Calculated properties

RPBE predicts that B at a substitutional site adjacent to S at a substitutional site in diamond-cubic Ge (Fd-3m, #227) (experimental lattice constants, q = +1, C_3v point group) has a mean bond length d_B–Ge from the defect B to its 3 nearest Ge atoms (64-atom host supercell, 1×1×1 k-mesh) of 2.076 Å and a mean bond length d_S–Ge from the defect S to its 3 nearest Ge atoms (64-atom host supercell, 1×1×1 k-mesh) of 2.433 Å.